{"formula": "HgCd2S3", "sg": "Cc", "xc": "r²SCAN+rVV10", "phonon free energy Fph(50 K) [meV/atom]": 29, "phonon free energy Fph(100 K) [meV/atom]": 22, "phonon free energy Fph(200 K) [meV/atom]": -3, "phonon free energy Fph(298 K) [meV/atom]": -38, "phonon free energy Fph(600 K) [meV/atom]": -190, "phonon free energy Fph(1000 K) [meV/atom]": -451}
{"formula": "CuGePS", "sg": "R3m", "xc": "r2SCAN", "phonon free energy Fph(50 K) [meV/atom]": 42, "phonon free energy Fph(100 K) [meV/atom]": 40, "phonon free energy Fph(200 K) [meV/atom]": 25, "phonon free energy Fph(298 K) [meV/atom]": 1, "phonon free energy Fph(600 K) [meV/atom]": -114, "phonon free energy Fph(1000 K) [meV/atom]": -325}
{"formula": "Tl2CO3", "sg": "C2/m", "xc": "r²SCAN+rVV10", "phonon free energy Fph(50 K) [meV/atom]": 73, "phonon free energy Fph(100 K) [meV/atom]": 67, "phonon free energy Fph(200 K) [meV/atom]": 45, "phonon free energy Fph(298 K) [meV/atom]": 15, "phonon free energy Fph(600 K) [meV/atom]": -112, "phonon free energy Fph(1000 K) [meV/atom]": -332}
{"formula": "ZrCl3", "sg": "C2/m", "xc": "r²SCAN+rVV10", "phonon free energy Fph(50 K) [meV/atom]": 34, "phonon free energy Fph(100 K) [meV/atom]": 30, "phonon free energy Fph(200 K) [meV/atom]": 11, "phonon free energy Fph(298 K) [meV/atom]": -18, "phonon free energy Fph(600 K) [meV/atom]": -149, "phonon free energy Fph(1000 K) [meV/atom]": -383}
{"formula": "AgIn3P2Te2", "sg": "P-4m2", "xc": "r²SCAN+rVV10", "phonon free energy Fph(50 K) [meV/atom]": 27, "phonon free energy Fph(100 K) [meV/atom]": 20, "phonon free energy Fph(200 K) [meV/atom]": -5, "phonon free energy Fph(298 K) [meV/atom]": -41, "phonon free energy Fph(600 K) [meV/atom]": -195, "phonon free energy Fph(1000 K) [meV/atom]": -458}
{"formula": "tetragonal KN3", "xc": "r2SCAN", "phonon free energy Fph(50 K) [meV/atom]": 91, "phonon free energy Fph(100 K) [meV/atom]": 88, "phonon free energy Fph(200 K) [meV/atom]": 73, "phonon free energy Fph(298 K) [meV/atom]": 50, "phonon free energy Fph(600 K) [meV/atom]": -54, "phonon free energy Fph(1000 K) [meV/atom]": -243}
{"formula": "LaMg2MnN4", "sg": "Pmn21", "xc": "r2SCAN", "phonon free energy Fph(50 K) [meV/atom]": 69, "phonon free energy Fph(100 K) [meV/atom]": 68, "phonon free energy Fph(200 K) [meV/atom]": 59, "phonon free energy Fph(298 K) [meV/atom]": 44, "phonon free energy Fph(600 K) [meV/atom]": -40, "phonon free energy Fph(1000 K) [meV/atom]": -205}
{"formula": "CrSiF6", "sg": "P-1", "xc": "r²SCAN+U", "phonon free energy Fph(50 K) [meV/atom]": 68, "phonon free energy Fph(100 K) [meV/atom]": 66, "phonon free energy Fph(200 K) [meV/atom]": 57, "phonon free energy Fph(298 K) [meV/atom]": 40, "phonon free energy Fph(600 K) [meV/atom]": -47, "phonon free energy Fph(1000 K) [meV/atom]": -218}
{"formula": "MgNb2S4", "sg": "Pnnm", "xc": "r2SCAN", "phonon free energy Fph(50 K) [meV/atom]": 50, "phonon free energy Fph(100 K) [meV/atom]": 48, "phonon free energy Fph(200 K) [meV/atom]": 39, "phonon free energy Fph(298 K) [meV/atom]": 20, "phonon free energy Fph(600 K) [meV/atom]": -77, "phonon free energy Fph(1000 K) [meV/atom]": -264}
{"formula": "PrIr2B2", "sg": "Fddd", "xc": "r2SCAN", "phonon free energy Fph(50 K) [meV/atom]": 52, "phonon free energy Fph(100 K) [meV/atom]": 49, "phonon free energy Fph(200 K) [meV/atom]": 33, "phonon free energy Fph(298 K) [meV/atom]": 9, "phonon free energy Fph(600 K) [meV/atom]": -103, "phonon free energy Fph(1000 K) [meV/atom]": -309}
{"formula": "monoclinic KCrF3", "xc": "r²SCAN+U", "phonon free energy Fph(50 K) [meV/atom]": 40, "phonon free energy Fph(100 K) [meV/atom]": 36, "phonon free energy Fph(200 K) [meV/atom]": 19, "phonon free energy Fph(298 K) [meV/atom]": -7, "phonon free energy Fph(600 K) [meV/atom]": -131, "phonon free energy Fph(1000 K) [meV/atom]": -352}
{"formula": "beta-CoSO4", "xc": "r²SCAN+U", "phonon free energy Fph(50 K) [meV/atom]": 92, "phonon free energy Fph(100 K) [meV/atom]": 91, "phonon free energy Fph(200 K) [meV/atom]": 83, "phonon free energy Fph(298 K) [meV/atom]": 69, "phonon free energy Fph(600 K) [meV/atom]": -6, "phonon free energy Fph(1000 K) [meV/atom]": -156}
{"formula": "ScIn3S6", "sg": "P21/m", "xc": "r2SCAN", "phonon free energy Fph(50 K) [meV/atom]": 35, "phonon free energy Fph(100 K) [meV/atom]": 31, "phonon free energy Fph(200 K) [meV/atom]": 14, "phonon free energy Fph(298 K) [meV/atom]": -14, "phonon free energy Fph(600 K) [meV/atom]": -142, "phonon free energy Fph(1000 K) [meV/atom]": -370}
{"formula": "ZnWO4", "sg": "C2/c", "xc": "r²SCAN+rVV10", "phonon free energy Fph(50 K) [meV/atom]": 71, "phonon free energy Fph(100 K) [meV/atom]": 69, "phonon free energy Fph(200 K) [meV/atom]": 59, "phonon free energy Fph(298 K) [meV/atom]": 42, "phonon free energy Fph(600 K) [meV/atom]": -46, "phonon free energy Fph(1000 K) [meV/atom]": -218}
{"formula": "ZnGeP2", "sg": "P-4m2", "xc": "r2SCAN", "phonon free energy Fph(50 K) [meV/atom]": 45, "phonon free energy Fph(100 K) [meV/atom]": 43, "phonon free energy Fph(200 K) [meV/atom]": 29, "phonon free energy Fph(298 K) [meV/atom]": 7, "phonon free energy Fph(600 K) [meV/atom]": -103, "phonon free energy Fph(1000 K) [meV/atom]": -306}
{"formula": "MgSeO3", "sg": "Pnma", "xc": "r2SCAN", "phonon free energy Fph(50 K) [meV/atom]": 70, "phonon free energy Fph(100 K) [meV/atom]": 69, "phonon free energy Fph(200 K) [meV/atom]": 61, "phonon free energy Fph(298 K) [meV/atom]": 46, "phonon free energy Fph(600 K) [meV/atom]": -34, "phonon free energy Fph(1000 K) [meV/atom]": -196}
{"formula": "Zn2(O2)F4", "sg": "C2/m", "xc": "r²SCAN+rVV10", "phonon free energy Fph(50 K) [meV/atom]": 51, "phonon free energy Fph(100 K) [meV/atom]": 47, "phonon free energy Fph(200 K) [meV/atom]": 30, "phonon free energy Fph(298 K) [meV/atom]": 4, "phonon free energy Fph(600 K) [meV/atom]": -116, "phonon free energy Fph(1000 K) [meV/atom]": -331}
{"formula": "TiCu2", "sg": "Cmcm", "xc": "r2SCAN", "phonon free energy Fph(50 K) [meV/atom]": 34, "phonon free energy Fph(100 K) [meV/atom]": 31, "phonon free energy Fph(200 K) [meV/atom]": 15, "phonon free energy Fph(298 K) [meV/atom]": -12, "phonon free energy Fph(600 K) [meV/atom]": -136, "phonon free energy Fph(1000 K) [meV/atom]": -360}
{"formula": "Ir6Sn5B2", "sg": "P-62m", "xc": "r2SCAN", "phonon free energy Fph(50 K) [meV/atom]": 35, "phonon free energy Fph(100 K) [meV/atom]": 31, "phonon free energy Fph(200 K) [meV/atom]": 11, "phonon free energy Fph(298 K) [meV/atom]": -19, "phonon free energy Fph(600 K) [meV/atom]": -153, "phonon free energy Fph(1000 K) [meV/atom]": -389}
{"formula": "Ga2SiTe", "sg": "I-42d", "xc": "r²SCAN+rVV10", "phonon free energy Fph(50 K) [meV/atom]": 34, "phonon free energy Fph(100 K) [meV/atom]": 30, "phonon free energy Fph(200 K) [meV/atom]": 10, "phonon free energy Fph(298 K) [meV/atom]": -20, "phonon free energy Fph(600 K) [meV/atom]": -155, "phonon free energy Fph(1000 K) [meV/atom]": -392}
{"formula": "RbEu2Br5", "sg": "I4/mcm", "xc": "r²SCAN+rVV10", "phonon free energy Fph(50 K) [meV/atom]": 15, "phonon free energy Fph(100 K) [meV/atom]": 6, "phonon free energy Fph(200 K) [meV/atom]": -26, "phonon free energy Fph(298 K) [meV/atom]": -70, "phonon free energy Fph(600 K) [meV/atom]": -251, "phonon free energy Fph(1000 K) [meV/atom]": -550}
{"formula": "Sr5Cr3O12F", "sg": "P21", "xc": "r²SCAN+U", "phonon free energy Fph(50 K) [meV/atom]": 61, "phonon free energy Fph(100 K) [meV/atom]": 58, "phonon free energy Fph(200 K) [meV/atom]": 45, "phonon free energy Fph(298 K) [meV/atom]": 24, "phonon free energy Fph(600 K) [meV/atom]": -79, "phonon free energy Fph(1000 K) [meV/atom]": -270}
{"formula": "MnGaCr4S8", "sg": "F-43m", "xc": "r2SCAN", "phonon free energy Fph(50 K) [meV/atom]": 44, "phonon free energy Fph(100 K) [meV/atom]": 42, "phonon free energy Fph(200 K) [meV/atom]": 30, "phonon free energy Fph(298 K) [meV/atom]": 9, "phonon free energy Fph(600 K) [meV/atom]": -98, "phonon free energy Fph(1000 K) [meV/atom]": -297}
{"formula": "SrNi2Fe(PO4)3", "sg": "Imma", "xc": "r²SCAN+U", "phonon free energy Fph(50 K) [meV/atom]": 88, "phonon free energy Fph(100 K) [meV/atom]": 87, "phonon free energy Fph(200 K) [meV/atom]": 79, "phonon free energy Fph(298 K) [meV/atom]": 66, "phonon free energy Fph(600 K) [meV/atom]": -7, "phonon free energy Fph(1000 K) [meV/atom]": -156}
{"formula": "RuSi2", "sg": "Cmce", "xc": "r2SCAN", "phonon free energy Fph(50 K) [meV/atom]": 56, "phonon free energy Fph(100 K) [meV/atom]": 55, "phonon free energy Fph(200 K) [meV/atom]": 47, "phonon free energy Fph(298 K) [meV/atom]": 31, "phonon free energy Fph(600 K) [meV/atom]": -57, "phonon free energy Fph(1000 K) [meV/atom]": -231}
{"formula": "MgIn2P2", "sg": "P63/mmc", "xc": "r2SCAN", "phonon free energy Fph(50 K) [meV/atom]": 31, "phonon free energy Fph(100 K) [meV/atom]": 27, "phonon free energy Fph(200 K) [meV/atom]": 7, "phonon free energy Fph(298 K) [meV/atom]": -23, "phonon free energy Fph(600 K) [meV/atom]": -159, "phonon free energy Fph(1000 K) [meV/atom]": -398}
{"formula": "RbOH", "sg": "Cmc21", "xc": "r2SCAN", "phonon free energy Fph(50 K) [meV/atom]": 123, "phonon free energy Fph(100 K) [meV/atom]": 119, "phonon free energy Fph(200 K) [meV/atom]": 102, "phonon free energy Fph(298 K) [meV/atom]": 77, "phonon free energy Fph(600 K) [meV/atom]": -33, "phonon free energy Fph(1000 K) [meV/atom]": -228}
{"formula": "CsKNi(CN)4", "sg": "C2/c", "xc": "r2SCAN", "phonon free energy Fph(50 K) [meV/atom]": 87, "phonon free energy Fph(100 K) [meV/atom]": 83, "phonon free energy Fph(200 K) [meV/atom]": 66, "phonon free energy Fph(298 K) [meV/atom]": 41, "phonon free energy Fph(600 K) [meV/atom]": -72, "phonon free energy Fph(1000 K) [meV/atom]": -272}
{"formula": "C3H5Cl3MnN2", "sg": "C2/c", "xc": "r²SCAN+rVV10", "phonon free energy Fph(50 K) [meV/atom]": 172, "phonon free energy Fph(100 K) [meV/atom]": 169, "phonon free energy Fph(200 K) [meV/atom]": 159, "phonon free energy Fph(298 K) [meV/atom]": 144, "phonon free energy Fph(600 K) [meV/atom]": 72, "phonon free energy Fph(1000 K) [meV/atom]": -64}
{"formula": "SrCeO3", "sg": "Pnma", "xc": "r2SCAN", "phonon free energy Fph(50 K) [meV/atom]": 46, "phonon free energy Fph(100 K) [meV/atom]": 43, "phonon free energy Fph(200 K) [meV/atom]": 29, "phonon free energy Fph(298 K) [meV/atom]": 6, "phonon free energy Fph(600 K) [meV/atom]": -105, "phonon free energy Fph(1000 K) [meV/atom]": -310}
{"formula": "B3 AlP", "xc": "r2SCAN", "phonon free energy Fph(50 K) [meV/atom]": 57, "phonon free energy Fph(100 K) [meV/atom]": 56, "phonon free energy Fph(200 K) [meV/atom]": 47, "phonon free energy Fph(298 K) [meV/atom]": 30, "phonon free energy Fph(600 K) [meV/atom]": -60, "phonon free energy Fph(1000 K) [meV/atom]": -236}
{"formula": "Tl3V5O14", "sg": "P31m", "xc": "r2SCAN", "phonon free energy Fph(50 K) [meV/atom]": 65, "phonon free energy Fph(100 K) [meV/atom]": 61, "phonon free energy Fph(200 K) [meV/atom]": 45, "phonon free energy Fph(298 K) [meV/atom]": 22, "phonon free energy Fph(600 K) [meV/atom]": -86, "phonon free energy Fph(1000 K) [meV/atom]": -283}